Calculated properties

Formula, Space group, Functional, Formation energy [eV per atom], measured
scheelite WCaO4, -, PBE, -2.7, "formation enthalpy -381.5 kcal/mol, or -2.757 eV/atom (298 K, hydrogen reduction equilibrium)"
K3N2F9, R32, r²SCAN+rVV10, -1.5, -
Pa2Th3Sr2O13, R-3m, r²SCAN, -3.9, -
Yb2CsBr5, I4/mcm, r²SCAN+rVV10, -2.2, -
CsZnAs, Cmcm, r²SCAN+rVV10, -0.4, -
Be2NH, R-3m, PBE, -0.6, -
LaRhTe, Pnma, r²SCAN, -1.3, -
ScBa2LiO4, P4/mmm, r²SCAN, -2.9, -